Computed values

According to r2SCAN+rVV10, an F atom (bonded to Xe) of intact adsorbed XeF2 on HfO₂(-111) (monoclinic, hydroxylated, 2.3 terminal OH nm⁻² + 2.3 bridging OH nm⁻²) (surface concentration Γ = 0.76 nm⁻²) (remark: at best metastable, as a reacted form is lower) has a fluorine–xenon bond length of 1.97 angstrom and a vertical distance above the highest heavy atom of the adsorbate-free surface of 2.7 angstrom.